Calculated properties

With PBEsol, we obtain for Ti substituting for Sc at the Σ5 (210)[001] symmetric tilt grain boundary in L1_2-Al3Sc (solute coverage of one atom per 1.12 nm²) (remark: not checked against measurements) a segregation energy from a substitutional site in bulk Al3Sc (negative if bound) (most stable site) of -0.06 eV.